Calculated properties

diffusion of the Si vacancy along the coincidence interface of C54 TiSi2(001) with bcc Ta(110), matched at 6:15 surface cells, rotated by 10.7°, Ta strained by 1.6% and 0.2%, with a the shortest axis and c the longest by r2SCAN (remark: this method missed its lab check; an idealized interface) => energy of the defect at the boundary minus that of the same defect in bulk TiSi2 -2.00 eV
adsorbed SiH3SiH2 on Co/Si-terminated CoSi2(110) by r2SCAN+rVV10//rev-vdW-DF2 (remark: the same calculation in rev-vdW-DF2 missed its lab check; a bond is so stretched that an adsorbate may be little more than its pieces) => E_f (vs. SiH4(g), H2(g)) -2.04 eV